Isopropoxodimethylaluminium adsorbed on a full inhibitor layer of (dimethylamino)trimethylsilane (bound by SiMe3(NMe2) + H* → SiC3H9* + C2H7N; 2.8 per nm²) on a-SiO2 (4.1 OH/nm²) (1.45 nm² surface unit cell) was studied in optB88-vdW//r2SCAN+rVV10 (remark: not checked against measurements; one patch of a glass that a learned potential made; the slab has a lower form), where its molecular adsorption energy (negative if bound) equals -0.81 eV.